Calculated properties

* Mo2V2S7Se (P3m1, no. 156), neutral Mo vacancy (site 2 of 2), 36-site supercell: rVV10 density of states within about 0.4 eV of the Fermi level 0.301 states/eV per atom, spin polarisation near the Fermi level -27.96 %, net spin moment of the cell 5.249 μB, largest spin moment on one atom 0.796 μB
* VPtS2Se2 (C2/m, no. 12), free-standing 2D crystal, 2 monolayers: rVV10 magnetic moment 0.2 μB per atom
* KGaPH (P3m1, no. 156): MACE-MPA-0 (machine-learned potential) elastic constant C44 18.72 GPa, Poisson's ratio (Hill average) 0.281
* SrPd2Sb2 (strontium palladium antimonide), (100)-cut slab, t ≈ 14 Å, outermost Pd atoms replaced with Ni: HISS density of states within about 0.2 eV of the Fermi level 0.367 states/eV per atom
* LiCd2InTe4 (lithium cadmium indium telluride) (I-42m, no. 121), In-site Si, 1-in-4 replacement: HSE06 (remark: doubtful: it includes the strain energy of another functional's geometry) substitution energy 2.2 eV
* Al3N2As (Cmc21, no. 36): r²SCAN shear modulus (Hill average) 83.95 GPa, Young's modulus (Hill average) 212.3 GPa, Poisson's ratio (Hill average) 0.265, longitudinal speed of sound in a polycrystal 8.310 km/s, transverse speed of sound in a polycrystal 4.703 km/s, elastic Debye temperature 655.5 K
* SrPd4Si4 (strontium palladium silicide), (100)-cut slab, film thickness ~8 Å, plane indexed on the ordered lattice, Pt replacing the outermost Pd atoms: SG4 density of states within about 0.2 eV of the Fermi level 0.351 states/eV per atom
* ScTiTaO6 (scandium titanium tantalum oxide) (P42nm, no. 102): HSE06 calculated smallest direct gap 3.977 eV
* NaMg2AlS4 (sodium magnesium aluminum sulfide) (I-42m, no. 121): r²SCAN calculated band gap 4.0 eV
* Au3AgIn5 intermetallic (I-4m2, no. 119), (100) surface, thickness t = 6.9 Å: r²SCAN (remark: doubtful) density of states within about 0.2 eV of the Fermi level 0.352 states/eV per atom
* SrAl12 intermetallic (I4/mmm, no. 139), neutral Al vacancy (site 3 of 3), 52-site supercell: GGA-PBEsol density of states within about 0.4 eV of the Fermi level 0.427 states/eV per atom
* Zr6Ga2P (zirconium gallium phosphide) (P-62m, no. 189): PET-OMat-S (machine-learned potential) shear modulus (Hill average) 58.57 GPa, Young's modulus (Hill average) 149.9 GPa, elastic constant C11 191.7 GPa, elastic constant C12 70.12 GPa, elastic constant C13 84.50 GPa, elastic constant C33 160.9 GPa